Calculated properties

Within rev-vdW-DF2, the band of the antisymmetric Al-C stretch of CH3 bonded to two Al (mixed with the symmetric Al-C stretch of CH3 bonded to Al; one mode per cell) at the reacting site after the step O-SiMe3* + Al2Me6 → O-Al2Me5* + SiMe4 (earlier: SiMe3(NMe2) binds at O-H and loses NMe2 as HNMe2) on OH-terminated α-cristobalite SiO2(101) with 4.9 single Si-OH groups per nm² (computational cell 1.6 nm² in area) (remark: such values missed their lab check in r2SCAN+rVV10; the product may have lower forms) is found to have a harmonic frequency ω of 506 cm⁻¹.